[transition-state theory on r2SCAN+rVV10] glassy Al₂O₃, reaction Al-O + H2O → Al-OH + H-O of one molecule with one Al-O bond, at one 1.72 Å bond picked for a low transition state, with the attacked Al bonded to 4 O, and the leaving O to 3 Al at angles of 127° and 148° to the bond (remark: not checked against measurements; a learned potential made the glass; other bonds change too; may be several orders of magnitude too high; the search is unsure in glasses with a metal; the attacked bond doesn't fully break; includes a lasting rearrangement of the glass; a higher saddle may lie on the way; no tunnelling or back reaction): log10 of the rate per bond in s⁻¹ (in equilibrium with the gas at 1 bar, 25 °C) = 5.6